With LDA, we obtain for C28H30O2S2 (#2) (under an applied pressure of 2 GPa) an electron effective mass of 1.43 m_e.
Calculations on KZrTe2 (R3m) with r²SCAN yield a volume of 31.6 Å³/atom.
With MACE-MPA-0 (machine-learned potential), we obtain for VNiSi (#62) (uniaxial strain ∥ [001]: +2.4%, transverse dimensions constant) an energy relative to the unstrained cell of 6.425 meV/atom and a uniaxial stress, positive in tension of 6.843 GPa.
Calculations on Nb2VSi2 (#127) with SCAN yield a reflectance at 589 nm of 52.01 %, a refractive index at 589 nm of 3.252, an extinction coefficient at 589 nm of 3.005, a refractive index at 193 nm of 2.157 and an extinction coefficient at 193 nm of 2.319.
Calculations on MnPd11 (#71) with GGA-PBEsol (remark: not the ground state; without LO-TO splitting) yield a highest zone-center phonon of 225 cm-1.
With GGA-PBEsol, we obtain for mu-Nb7Co6 (under an applied pressure of 16 GPa) a density of states within about 0.4 eV of the Fermi level of 0.980 states/eV per atom.
Calculations on Cd3GeS3Te (#38) (-3% biaxial strain parallel to (001)) with GGA-PBEsol yield a volume of 25.0 Å³/atom.
With TM, we obtain for SrCu2AsF8 (#2) (remark: doubtful: the average over energy may be far from the value at the Fermi level itself, and can even change the other way) a density of states within about 0.4 eV of the Fermi level of 0.218 states/eV per atom.
With GGA-PBEsol, we obtain for SrCa2Pt9 (R-3m) a volume of 18.2 Å³/atom.
With HSE, we obtain for AgNa4Cl5 (#71) (in the KNa4Cl5 lattice) a mean distance to the nearest neighbour of 2.874 Å and a mean distance from the Ag site to its 6 nearest neighbours of 2.882 Å.
Calculations on NbSn4S6Se4 (#156) with r2SCAN+D3(BJ) yield a volume of 23.5 Å³/atom.
With r²SCAN, we obtain for a sheet of TaS2 a density of states within about 0.2 eV of the Fermi level of 0.537 states/eV per atom.
With GGA-PBEsol, we obtain for Nb10Ga7 (#162) a density of states within about 0.4 eV of the Fermi level of 0.512 states/eV per atom, a shear modulus (Hill average) of 94.60 GPa, a Young's modulus (Hill average) of 240.3 GPa, an elastic constant C11 of 320.3 GPa, an elastic constant C12 of 116.2 GPa and an elastic constant C13 of 95.98 GPa.
With HSE, we obtain for MgHgPt3Si (R3m) a calculated band gap of 0.00 eV.
Calculations on AgAl2Te4 (#111) with r2SCAN+D4 yield a volume of 31.4 Å³/atom.
With r²SCAN, we obtain for ZrTa3Zn2 (#42) a density of 12.24 g/cm³, a mean distance to the nearest neighbour of 2.661 Å, a lattice constant a of 5.054 Å, a lattice constant b of 9.082 Å, a lattice constant c of 9.042 Å and a mean distance from the Zn site to its 10 nearest neighbours of 2.696 Å.
Calculations on Y2MnS4 (#36) (opposite spins on successive (001) layers) with GGA-PBEsol yield a volume of 20.5 Å³/atom.
Calculations on CuPt (#51) with HSE yield a calculated band gap of 0.00 eV.
Calculations on PNO2F6 (C2/m) with B1WC yield a calculated band gap of 5.41 eV.
Calculations on Hf2RuNiBi2 (#122) with GGA-PBEsol yield a volume of 20.5 Å³/atom.
Calculations on Cu2AuGaSe4 (#121) (under biaxial strain of +2% in the (100) plane, other dimensions fixed) with r²SCAN yield a mean distance to the nearest neighbour of 2.443 Å, a shortest distance from Au to its first shell of neighbours of 2.582 Å and a longest distance from Au to its first shell of neighbours of 2.582 Å.
With GGA-PBEsol, we obtain for Pb4HgSe5 (#139) a formation energy of -0.43 eV/atom.
With HSE, we obtain for InAl5SbAs5 (#25) a calculated band gap of 1.23 eV.
Calculations on ordered ScFe2Si0.5Ge0.5C (#38) with r²SCAN yield a volume of 12.2 Å³/atom.
Calculations on LiHfRhSn (#216) with LDA yield a lowest optical phonon at the zone centre (negative if imaginary) of 158.5 cm⁻¹.
With r²SCAN, we obtain for MnCdNi2 (#139) (in the MnCdAl2 lattice) a density of states within about 0.4 eV of the Fermi level of 0.634 states/eV per atom, a largest spin moment on one atom of 4.316 μB and an orbital moment of the most magnetic element of 0.008 μB.
With r²SCAN, we obtain for La4Al3In (C2/m) a volume of 27.5 Å³/atom.
In experiments on SnS (orthorhombic), the refractive index is 3.6 (single crystal, infrared, extrapolated to zero wavelength, excluding lattice and free-carrier parts, infrared reflection). With HSEsol, we obtain for β-SnS (#63) an onset of strong absorption (10 per μm) of 1.553 eV, a reflectance at 589 nm of 47.63 %, a refractive index at 589 nm of 5.023, an extinction coefficient at 589 nm of 1.444, a refractive index at 193 nm of 1.363 and an extinction coefficient at 193 nm of 2.181.
Calculations on FeRh4AuGa2 (#123) (-3% biaxial strain parallel to (001)) with GGA-PBEsol yield a strain normal to the (001) plane of 4.757 %.
Calculations on ordered In0.5Al0.5P0.5Sb0.5 (#26) with r²SCAN yield a formation energy of -0.33 eV/atom.
Calculations on KAg3ZrSe2S2 (#35) (+2% biaxial strain parallel to (001)) with r²SCAN yield an electron effective mass of 0.31 m_e.
Calculations on CoIr2Ni3GeSi5 (#25) with r²SCAN yield a formation energy of -0.36 eV/atom.